Simulation summary

The reaction Ge2H6(g) → Ge2H5* + H* (dissociative adsorption) at the two atoms of one dimer (bare Ge and bare Ge) on clean Ge(001)-(2×1) surface (2.56 nm² cell) was studied in HSE06-D3(BJ)//r2SCAN+rVV10 (remark: not checked against measurements), where its adsorption energy before reaction (negative if bound) equals -0.79 eV and its reaction energy (from the separated reactants to the product) equals -2.13 eV. The etch step Cl2(g) → Cl (held as an anion, near the surface but with no covalent bond to it) + Cl (on the site's own Si and its neighbour Si), with the surface's Si-Si (the named bond) parted (the first reaction of Cl2 near the Si-Si dimer bond of (*Ge)2(*SiCl)SiCl; Ge in place of two of the site's Si neighbours) on Si(100) 2×1 with both atoms of every dimer bearing one Cl (1.18 nm² cell) was studied in HSE06-D3(BJ)//r2SCAN+rVV10 (remark: not checked against measurements), where its adsorption energy before reaction (negative if bound) equals -0.20 eV and its reaction energy (from the separated reactants to the product) equals -0.01 eV. The etch step COF2(g) → COF (on 1 N and 1 Si) + F (on 1 Si) (COF2 breaking its C-F bond) on bare β-Si3N4(0001) (1.50 nm² cell) was studied in RPBE//r2SCAN+rVV10 (remark: not checked against measurements; the path starts from an adduct; the surface is metastable, as it has a lower form), where its adsorption energy before reaction (negative if bound) equals -2.00 eV. The reaction MoCl5 → MoCl4* + Cl* (dissociative adsorption) on bare Rh(111) surface (0.99 nm² cell) was studied in r2SCAN+rVV10 (remark: not checked against measurements; r2SCAN+rVV10's magnetism here may be an artefact), where its adsorption energy before reaction (negative if bound) equals -5.09 eV, its reaction energy (from the separated reactants to the product) equals -5.28 eV and its reaction energy (from the separated reactants to the product, at the best site found) equals -5.44 eV.